| compound | symmetry | case | functional | remark | result |
|---|---|---|---|---|---|
| ordered Sn0.25Si0.75 | P3m1 | -3% uniaxial deformation along [0001] | HSE06 | - | calculated electronic band gap 0.5 eV |
| barium platinum gold germanide (BaPtAuGe2) | I-4m2 | - | LDA | - | calculated electronic band gap 0.0 eV |
| In5NP3As | R3m | - | MACE-MPA-0 (machine-learned potential) | - | stiffness matrix element C44 22.90 GPa; Hill-averaged Poisson ratio 0.329; empirical-model Hv 4.027 GPa; polycrystalline longitudinal sound velocity 4.556 km/s; transverse wave speed c_T in a polycrystalline solid 2.300 km/s; Debye characteristic temperature from elastic data 262.9 K |
| intermetallic YPd3Al2 | P6/mmm | - | PBEsol | - | ΔE_f -0.9 eV atom⁻¹ |
| calcium magnesium oxide (Ca2MgO3) | Immm | 1.5 GPa | PET-MAD-S 1.6 (machine-learned potential) | - | cell volume per atom 12 A^3/atom |
| Ag2CdGeSe2Te2 | Fmm2 | - | PET-MAD-S 1.6 (machine-learned potential) | - | ΔE_f -0.3 eV atom⁻¹ |
| Au2CaSiTe4 | I-42m | - | HSE06 | - | calculated smallest valence-to-conduction band gap at the same k-point 1.145 eV; hole effective mass (harmonic mean over directions) 0.341 mₑ |
| MgTaN2 | R-3m | - | HSE06 | - | D(E) averaged from about 0.2 eV below to about 0.2 eV above E_F 0.212 states/eV per atom; Fermi velocity averaged over the Fermi surface 8.102 10⁵ m/s; arithmetic mean of the Voigt and Reuss shear moduli 167.9 GPa; aggregate Young's modulus Y (VRH) 408.4 GPa; stiffness matrix element C11 523.7 GPa; stiffness matrix element C12 126.1 GPa |
| zirconium carbosulfide MAX phase | P6_3/mmc | +3% isotropic strain within the (10-10) plane | r2SCAN | - | dimensionless electron–phonon coupling λ_el-ph 0.181; mean free path l_e of conduction electrons at room temperature 16.41 nm |
| orthorhombic platinum silicide | - | - | PBEsol | - | D(E) averaged from about 0.4 eV below to about 0.4 eV above E_F 0.239 states/eV per atom |
| copper tin gallium phosphide (Cu2SnGaP4) | I-4 | - | PBEsol | - | bulk modulus 87 GPa |
| yttrium scandium indium sulfide (YSc2In3S6) | C2/m | - | r2SCAN+rVV10 | doubtful | electron band mass 0.94 mₑ |